DFT results

At the r²SCAN level, the Ca<sub>3</sub>Ag<sub>3</sub>In<sub>8</sub> (013) surface (Immm) shows a specific surface energy of 0.8 J/m².
At the r²SCAN level, the (0001) surface of Pt2HgPo3 (P-3m1) shows a specific surface energy of 0.2 J/m².
According to r2SCAN+rVV10, the orthorhombic yttrium monoaluminate (100) surface has a specific surface energy of 1.9 J/m².
At the r²SCAN level, the La<sub>2</sub>Rh<sub>4</sub>In<sub>3</sub> (150) surface (Cmce) shows a specific surface energy of 1.2 J/m².
At the r²SCAN level, the Mg<sub>2</sub>Rh<sub>3</sub>Bi (01-12) surface (P-3m1) shows a specific surface energy of 1.2 J/m².
According to r2SCAN+rVV10, the (20-1) surface of Au2Ga2Te3Se (C2) has a specific surface energy of 0.4 J/m².
According to r²SCAN, the MnIn<sub>8</sub>(PF<sub>6</sub>)<sub>7</sub>F<sub>6</sub> (10-1) surface (P1) (remark: perhaps lowered by a distortion) has a specific surface energy of 0.1 J/m².
According to r2SCAN+rVV10, the (101) surface of Se<sub>2</sub>O<sub>5</sub> (diselenium pentoxide) (P2<sub>1</sub>/c) has a specific surface energy of 0.2 J/m².
At the r2SCAN+rVV10 level, the (10-13) surface of MgGa5 (P6/mmm) (remark: perhaps lowered by a distortion) shows a specific surface energy of 0.2 J/m².
At the r²SCAN level, the W<sub>3</sub>Cr<sub>5</sub> (013) surface (Amm2) shows a specific surface energy of 3.2 J/m².
At the r²SCAN level, the MgAg<sub>7</sub>Zn<sub>4</sub> (010) surface (Cmmm) shows a specific surface energy of 1.0 J/m².
At the r²SCAN level, the PrPt<sub>3</sub>Cu<sub>2</sub> (30-31) surface (P6/mmm) (remark: perhaps lowered by a distortion) shows a specific surface energy of 1.6 J/m².
According to r²SCAN, the Fe<sub>5</sub>Si (01-12) surface (P-3m1) has a specific surface energy of 2.3 J/m².
At the r²SCAN level, the CuAu<sub>7</sub> (331) surface (Fm-3m) shows a specific surface energy of 1.0 J/m².
According to r²SCAN, the (021) surface of Ag<sub>2</sub>S (disilver sulfide) (Cmcm) (remark: perhaps lowered by a distortion) has a specific surface energy of 0.3 J/m².
According to r²SCAN, the V<sub>2</sub>CrRe (111) surface (Fm-3m) has a specific surface energy of 3.2 J/m².
At the r²SCAN level, the (20-21) surface of PrRhIn (P-62m) shows a specific surface energy of 1.1 J/m².
According to r2SCAN+rVV10, the ordered LiSn<sub>0.5</sub>Si<sub>0.5</sub>S<sub>2</sub> (101) surface (I-42m) (remark: perhaps lowered by a distortion) has a specific surface energy of 0.7 J/m².
At the r²SCAN level, the Mg<sub>4</sub>Mn<sub>5</sub>Te<sub>3</sub>O<sub>18</sub> (100) surface (P-1) (remark: may be polar) shows a specific surface energy of 1.0 J/m².
According to r²SCAN, the L12 Pt<sub>3</sub>In (211) surface (Pm-3m) has a specific surface energy of 1.6 J/m².
According to r²SCAN, the AgPSe (010) surface (Pnma) has a specific surface energy of 0.3 J/m².
At the r2SCAN+rVV10 level, the HgIn<sub>4</sub>Te<sub>3</sub> (331) surface (P-43m) shows a specific surface energy of 0.4 J/m².
According to r²SCAN, the CrSn<sub>15</sub>O<sub>32</sub> (010) surface (Fmmm) has a specific surface energy of 1.4 J/m².
At the r²SCAN level, the (11-22) surface of Nb2Mn3Al (P63/mmc) shows a specific surface energy of 2.3 J/m².
At the r²SCAN level, the (110) surface of CuSc8Al7F48 (P-1) shows a specific surface energy of 0.8 J/m².
At the r2SCAN+rVV10 level, the (112) surface of CsSH (cesium hydrogen sulfide) (I4/m) shows a specific surface energy of 0.3 J/m².
According to r²SCAN, the Hf<sub>5</sub>Sb<sub>3</sub> (10-12) surface (P6<sub>3</sub>/mcm) has a specific surface energy of 1.1 J/m².
At the r²SCAN level, the Na<sub>2</sub>NiO<sub>3</sub> (110) surface (C2/m) (spin-unpolarized) shows a specific surface energy of 1.1 J/m².
According to r2SCAN+rVV10, the (211) surface of Hf3NbO (Pm-3m) has a specific surface energy of 2.4 J/m².
At the r²SCAN level, the YNbN<sub>2</sub> (10-12) surface (P6<sub>3</sub>/mmc) shows a specific surface energy of 1.9 J/m².
At the r2SCAN+rVV10 level, the (112) surface of Mg3Hg12TiS16 (I-43m) (remark: perhaps lowered by a distortion) shows a specific surface energy of 0.4 J/m².
At the r²SCAN level, the Ce<sub>2</sub>NiRh<sub>3</sub> (11-23) surface (R-3m) shows a specific surface energy of 1.4 J/m².